Within HSE06 (relaxed in HSE06) + transition-state theory with r2SCAN prefactors, an O vacancy in amorphous InGaZnO4 (cooled at 270 K/ps) (168-atom sample no. 8) (remark: a learned potential made the glass; not checked against measurements; corrected for the glass's own relaxation) is found to have an activation energy for defect diffusion (charge +2, 100–400 °C) of 1.29 eV and a log10 D_0 (cm²/s), q = +2, 100–400 °C of -1.8.

a short-circuited capacitor of tetragonal P4mm KNbO3(001) with TiC(001) electrodes (17 cation planes thick, ending in KO, rock-salt TiC strained to fit the film, abrupt single-domain model) was studied in RPBE on r2SCAN+rVV10 geometries (remark: not checked against measurements; the electrode is strained by up to 8.1%; sensitive to the k-mesh; carriers spilled into the film in r2SCAN+rVV10, so barriers and fields reflect a pinned band edge, not the interface), where its out-of-plane electric field E_z inside the film (negative if antiparallel to P) equals -2.1 MV/cm.

V–O bond scission in VO(OH)2-OVO(OH)2, a molecular model of V2O5, via acidic hydrolysis with H3O⁺ in water (hydrolysis reaction, 3 additional explicit waters, etchant concentration 1 mol/L) was studied in r2SCAN-D4/SMD//B3LYP-D4 (remark: this method missed its lab check; the change with temperature is unreliable; probably too high, as the hydronium must stay beside the bond; the metal has fewer neighbors than in many solids, so may react far more easily than its film; the metal may hold too few waters; ωB97M-V's barriers on metals are below measured ones; forms with a further bridge, which can be much lower, were left out), where its log10 of the per-bond transition state theory rate in s⁻¹ at 80 °C in 1 M etchant equals 0.2 and its log10 of the per-bond transition state theory rate in s⁻¹ at 160 °C in 1 M etchant equals 0.6.

Y,Gd-codoped polar orthorhombic (Pca2_1) Hf0.5Zr0.5O2 with Y on 6.25% and Gd on 6.25% of the cation sites and compensating vacancies on 3.12% of the O sites (unstressed, disorder represented by a single Hf14Zr14Y2Gd2O62 quasirandom cell) was studied in LDA (remark: not checked against measurements), where its average ion-clamped dielectric constant ε_∞ equals 5.16.

Si substituting for Ru at the (10-11) coherent twin boundary in Ru in P63/mmc was studied in r2SCAN, where its Bader charge of Si at the tighter fault-plane site equals 0.40 e, its d_NN(Si), tighter site in the fault plane equals 2.499 Å, its net atomic charge of Si from Bader analysis, far from the fault equals 0.34 e, its nearest-neighbor distance of Si far from the fault equals 2.644 Å and its relaxation volume at a bulk-like site far from the fault plane equals -0.9 Å3.

Within B3LYP-D4/C-PCM with 12 explicit outer waters, [Pd(C2H3N3)(H2O)3]²⁺ dissolved in water (square planar, singlet, ligand bound by 1 ring N, protonated at ring N; ligand, in any protonation state: 1,2,4-triazole) is found to have a Pd–N(ligand ring) bond length (mean) of 1.991 Å, an average palladium–water bond length of 2.042 Å, a number of hydrogen bonds accepted from the solute by outer-shell water molecules of 6 and a number of H-bonds accepted from outer-shell waters of 2.

Within CCSD(T)//ωB97X-D3(BJ), the gas-phase dissociative electron attachment e⁻ + SiCpF2 → SiF2⁻ + Cp (remark: not checked against measurements) is found to have a thermodynamic energy threshold E_thr at 0 K of 0.77 eV.

Within r2SCAN, an ordered alloy with S substituting for 1 of 8 N atoms in AlN in P63mc (WZ structure, P3m1 Al8N7S cell, charge state q = 0, (10-10)[-12-10] shear loading, other σ_ij = 0) (remark: run without spin, though a magnetic state lies lower at the highest stress) is found to have a separation of the aluminum–nitrogen neighbours most extended by the load when sheared to 0% strain of 1.893 Å, a separation of the aluminum–nitrogen neighbours most extended by the load when sheared to 1.4% strain of 1.896 Å, a separation of the aluminum–nitrogen neighbours most extended by the load when sheared to 3.5% strain of 1.901 Å, a separation of the aluminum–nitrogen neighbours most extended by the load when sheared to 7% strain of 1.910 Å, a separation of the aluminum–nitrogen neighbours most extended by the load when sheared to 10.5% strain of 1.921 Å and a separation of the aluminum–nitrogen neighbours most extended by the load when sheared to 14% strain of 1.934 Å.

Interstitial Hf in diamond cubic Si in Fd-3m (charge 0, spin 1, about C3v symmetry, nucleus: Si with 4 Si at 2.32 to 2.49 Å and 1 Hf at 2.47 Å, 2.47 Å from the atom with the most spin) was studied in HSE06 (remark: the ground state is unsure; sensitive to the k-mesh; the isotropic part lacks core polarization), where its ²⁹Si principal hyperfine coupling constant (smallest in magnitude) equals 6.70 MHz, its ²⁹Si hyperfine parameter A_2 (principal values ordered by magnitude) equals 7.89 MHz and its ²⁹Si A-tensor eigenvalue of greatest magnitude equals 7.89 MHz.

Within B2GP-PLYP-D3(BJ)//ωB97X-D3(BJ), gaseous ZrCpF2⁻ (singlet, anion of: (cyclopentadienyl)difluorozirconium) is found to have an E(triplet) − E(singlet) of 0.34 eV.

The reaction MoOCl4 → MoOCl3* + Cl* at a full inhibitor layer of 3-hexyne (bound by hexyne → C6H9* + ½ H2; 3.3 per nm²), less one molecule per cell, on bare Mo(110) (1.54 nm² cell, gas at 10 Pa) was studied in transition-state theory on optB88-vdW//r2SCAN+rVV10 (remark: not checked against measurements; an upper limit; with estimated vibrations), where its log10 of the reaction probability at 400 °C equals 0.0.

Within r2SCAN+rVV10, NbCl5 adsorbed on fluorinated α-Al2O3(0001), with 15.3 bridging F per nm² (coverage 0.73 per nm², intact) is found to have a substrate deformation energy E_def,sub of 0.00 eV, a distortion energy of the adsorbate, E_dist,ads of 0.08 eV, an interaction energy between the deformed adsorbate and the deformed surface of -0.47 eV, a nonlocal vdW term of the adsorption energy of -0.37 eV, an adsorption ΔZPE of 0.01 eV and a highest harmonic vibrational frequency of the adsorbate of 452 cm⁻¹.

Within PBEsol on r2SCAN+rVV10 geometries, a free-standing (110) film of 10 cation layers cut from rock salt (Fm-3m) MgO (2×2 cell, with 2 × (O replaced by 2 F) on each face per 50 Å² cell) (remark: not checked against measurements) is found to have an E_surf (mean of both faces, relative to the crystal and free HF and H2O at 0 K) of 0.1 J m⁻², an energy relative to the bulk rock salt (Fm-3m) phase and free HF and H2O at 0 K of 21.0 meV per cation, a total-energy change per oxygen atom of the bare film replaced by 2 F, with uptake of HF and release of H2O (exothermic if negative) of -3.449 eV and a magnitude of the vacuum potential step across the slab of 0.00 eV.

a single Mo-for-Co substitution 4.3 Å under the mixed Co–Si termination of CoSi(100) was studied in RPBE on rescaled rev-vdW-DF2 geometries (remark: the same calculation in rev-vdW-DF2 missed its lab check on pure metals; the clean slab may be magnetic), where its formation energy of substitutional Mo on the Co site, referenced to solid Mo and ferromagnetic solid Co equals 1.75 eV.

Within PBEsol + non-self-consistent spin-orbit coupling on rescaled r2SCAN geometries, a freestanding 3.04-nm-thick (100)-oriented thin film of Rh in Fm-3m (at 300 K, for charge transport in the [001] direction in a slab of 16 atomic planes) (remark: not checked against measurements) is found to have a ballistic conductance normalised to width of 71.4 G₀/nm, an area-specific ballistic conductance G_bal/A of 1.83 ×10¹⁵ S/m², a Sharvin conductance per unit area relative to the bulk value of 0.780 and a bulk-normalized conductivity (CRTA, same τ as bulk) of 0.597.

An O atom (neighbours Ga at 1.86 Å (which has 4 O), Ga at 1.88 Å (4 O), Ga at 1.89 Å (3 O); 3.09 Å from the defect) at an O vacancy holding one H (charge 0; as H on metal; the missing O was bonded to 3 In and 1 Ga; nearest metals Zn at 1.7 Å, Ga at 1.8 Å, In at 2.5 Å, Zn at 2.9 Å and Zn at 3.5 Å) in amorphous InGaZnO_x (In/Ga/Zn molar ratio 3/1/2) was studied in r2SCAN (remark: a learned potential made the glass; this form is never the stable one in HSE06), where its N_s↑ − N_s↓ in the atom's PAW sphere equals 0.007 electrons and its α minus β p-electron population in the atom's PAW sphere equals 0.043 electrons.

Within HSE06 ΔSCF on r2SCAN+rVV10 geometries, an N atom (bonded to 2 C and Hf; one of 2 alike) of intact adsorbed Hf(NEtMe)4 on bare monoclinic ZrO2(-111) (coverage 0.75 per nm²) (remark: not checked against measurements) is found to have a N 1s CLS (reference: N bound to 2 C and 1 Hf in gas-phase TEMAHf) of -0.72 eV.

Within r2SCAN-D4//ωB97X-D3(BJ), dissociative electron capture by Se(SH) to form Se + SH⁻ in the gas phase (remark: not checked against measurements) is found to have a thermodynamic energy threshold E_thr at 0 K of 0.65 eV.

the aqueous reaction between HF and Si(CH2SiH3)(OH)2-CH2SiH3 (a cluster analogue of SiC or SiCO) that breaks the Si–C linkage (3 more waters included explicitly, 1 mol dm⁻³ etchant, proceeds dissociatively) was studied in ωB97M-V/SMD//B3LYP-D4 (remark: this method missed its lab check; no saddle was found, so a constrained structure stands in for it), where its ΔG‡(TS3) relative to separated reactants (Si–F formation + 3 H transfers, 25 °C) equals 131.4 kJ/mol.

Within HSE06, AlCu2Ti in Fm-3m (r2SCAN-optimized geometry) is found to have a G/A (ballistic) across (001) of 0.602 ×10¹⁵ S/m², a G/A (ballistic) across (110) of 0.643 ×10¹⁵ S/m² and a G/A (ballistic) across (111) of 0.688 ×10¹⁵ S/m².

Within rev-vdW-DF2, Cl loss from SiCl3N(C(CH3)(NCH3))(CH3)* to give SiCl2N(C(CH3)(NCH3))(CH3)* + Cl* on the Ru/Si-terminated (110) facet of RuSi (CsCl prototype) (remark: this method missed its lab check; an adsorbed state has a lower form, perhaps behind a barrier; a lower, chelated state may have been missed) is found to have a forward barrier E_a,fwd, referenced to the adsorbed reactant of 0.63 eV.

Si–N bond cleavage in Si(NH2)3-N(SiH3)2 (a silicon nitride cluster model) by HF2⁻ with NH4⁺ in aqueous solution (3 additional explicit water molecules, 1 M preassociated etchant, associative pathway) was studied in PBE0-D3(BJ)/SMD//B3LYP-D4 (remark: this method missed its lab check), where its ΔG(INT3, adduct) vs. separated reactants at 25 °C equals -49.0 kJ/mol, its G_rel of TS4 (Si-N scission, H transfer, T = 25 °C, isolated reactants as zero) equals 29.0 kJ/mol and its ΔG_PC relative to isolated reactants (T = 25 °C) equals -67.1 kJ/mol.

H interstitial in amorphous In-Zn-O (In:Zn = 1:2) (156-atom cell, configuration 1, Fermi energy at the conduction band edge, ½H2 reference) was studied in r2SCAN (remark: a learned potential made the glass; not checked against measurements), where its defect formation energy at the lowest-energy site, q = +1 equals -1.31 eV and its most-stable-site formation energy (charge -1, only hydridic H counted at -1) equals 1.13 eV.

rock salt GaN with Y on 8.33% of the cation sites (stress-free, one quasi-random Ga44Y4N48 cell) was studied in PBEsol (remark: the same calculation in r2SCAN+rVV10 missed its lab check), where its energy above the wurtzite phase equals 707.4 meV per formula unit.